NaLaOTe (space group P4/nmm), (0 0 1) slab / r²SCAN+rVV10 / ionisation potential from a semi-local functional 3.39 eV / electron affinity (semilocal DFT) 0.88 eV
Sn₃GeSe₄ (space group Pm), (1 0 0) slab, against: TiO2 / r²SCAN+rVV10 / ionisation potential from a semi-local functional 4.63 eV / electron affinity (semilocal DFT) 3.77 eV
CsTaN₂ (space group I-42d), (1 0 0) slab / r²SCAN+rVV10 (remark: a learned potential puts a cut that couldn't be used 0.18 J/m² lower) / ionisation potential from a semi-local functional 3.09 eV / electron affinity (semilocal DFT) 0.48 eV
NiTiF₈ (space group Imm2), (1 0 0) slab / r²SCAN+rVV10 (remark: the crystal distorts in a learned potential) / ionisation potential from a semi-local functional 10.76 eV / electron affinity (semilocal DFT) 9.33 eV
Pb₄O₃Br₂ (space group Ccce), (1 1 1) slab, against: water / r²SCAN+rVV10 (remark: about 0.4 eV less on a face of like energy) / ionisation potential from a semi-local functional 5.24 eV / electron affinity (semilocal DFT) 3.59 eV
Cs₄Na₃CaSbTe₃ (space group C2/m), (0 0 1) slab / r²SCAN+rVV10 / ionisation potential from a semi-local functional 2.24 eV / electron affinity (semilocal DFT) 0.45 eV
PbGaF₇ (space group Imma), (1 1 0) slab / r²SCAN+rVV10 / ionisation potential from a semi-local functional 10.79 eV / electron affinity (semilocal DFT) 7.00 eV
Hg(HF)(OH)F (space group P2₁), (0 0 1) slab / r²SCAN+rVV10 / ionisation potential from a semi-local functional 7.08 eV / electron affinity (semilocal DFT) 4.89 eV
Cs₅AsS₄ (space group Cmc2₁), (0 1 0) slab / r²SCAN+rVV10 / ionisation potential from a semi-local functional 3.27 eV / electron affinity (semilocal DFT) 1.25 eV
RbK₃Lu₃HfO₇N (space group Pmn2₁), (0 1 0) slab / r2SCAN / ionisation potential from a semi-local functional 1.00 eV / electron affinity (semilocal DFT) -2.31 eV
orthorhombic Y2TiO5 (space group Pnma), (210) surface, against: GaAs / r2SCAN / ionisation potential from a semi-local functional 6.56 eV / electron affinity (semilocal DFT) 2.69 eV
MgSnF₆ (space group R-3), (01-12) slab, against: Si / r²SCAN+rVV10 / ionisation potential from a semi-local functional 11.38 eV / electron affinity (semilocal DFT) 5.08 eV
Cs₂Li₄O₃ (space group I4/mmm), (0 0 1) slab / r²SCAN+rVV10 / ionisation potential from a semi-local functional 1.55 eV / electron affinity (semilocal DFT) -1.14 eV
DyTaO4 (space group C2/c), (010) surface, atoms: as cut, against: InP / r2SCAN (remark: 4f levels left out) / ionisation potential from a semi-local functional 7.77 eV / electron affinity (semilocal DFT) 3.14 eV / conduction-band discontinuity ΔEC with respect to InP (no hybrid-functional correction) 1.19 eV / Ev(InP) − Ev at the semilocal DFT level 2.41 eV / semilocal min(CBO, VBO) vs. InP 1.19 eV
zinc-blende AlP (space group F-43m), (1 1 0) slab / r²SCAN+rVV10 / ionisation potential from a semi-local functional 5.96 eV / electron affinity (semilocal DFT) 4.09 eV
Ge₁₁Se₂₀F₄ (space group P-4), (0 0 1) slab / r²SCAN+rVV10 / ionisation potential from a semi-local functional 7.41 eV / electron affinity (semilocal DFT) 5.48 eV